At the DFT-r2SCAN level, a (110) slab of Ni4GeB [P21/m] (nonmagnetic calculation) shows a vacuum work function of 4.86 eV. At the DFT-r2SCAN level, a (211) slab of L12 Fe3Ge shows a vacuum work function of 4.46 eV. According to DFT-r2SCAN, a (201) slab of Zr2Co2In [P4/mbm] has a vacuum work function of 4.00 eV. At the DFT-r2SCAN level, a (10-12) slab of ZrNbGa [P63/mmc] shows a vacuum work function of 4.01 eV. According to DFT-r2SCAN, a (01-15) slab of Co4Ga3Sn [R-3m] has a vacuum work function of 4.56 eV. At the DFT-r2SCAN level, the (041) surface of Fe5Ir7 [Cmmm] shows a vacuum work function of 4.84 eV. At the DFT-r2SCAN level, the (101) surface of TmCoGa3 [Pnma] shows a vacuum work function of 4.03 eV. At the DFT-r2SCAN level, a (110) slab of Mg2Rh3Si [Cmmm] shows a vacuum work function of 3.81 eV. According to DFT-r2SCAN, a (010) slab of BaCo5As3 [Cmcm] has a vacuum work function of 3.11 eV. At the DFT-r2SCAN level, the (107) surface of Mn2Al [I4/mmm] shows a vacuum work function of 4.08 eV. At the DFT-r2SCAN level, a (0001) slab of La2Ni7 [R-3m] shows a vacuum work function of 2.73 eV. According to DFT-r2SCAN, a (011) slab of AgAsSe [Pnma] has a vacuum work function of 5.27 eV. According to DFT-r2SCAN, a (10-10) slab of TiReSi [P-62m] has a vacuum work function of 4.44 eV. According to DFT-PBEsol, a (31-1) slab of TiV5 [C2/m] has a vacuum work function of 3.91 eV. At the DFT-r2SCAN level, a (111) slab of Zr2Ga [I4/mcm] shows a vacuum work function of 3.80 eV. At the DFT-r2SCAN level, a (001) slab of ReNi [P4/mmm] shows a vacuum work function of 4.23 eV. According to r2SCAN+rVV10, a (041) slab of Th2Cu2Sn [Cmmm] has a vacuum work function of 3.45 eV. At the DFT-r2SCAN level, a (100) slab of Sc2Ti3Si4 [P21/c] shows a vacuum work function of 4.79 eV. At the DFT-r2SCAN level, the (170) surface of Nb2B3 [Cmcm] shows a vacuum work function of 4.43 eV.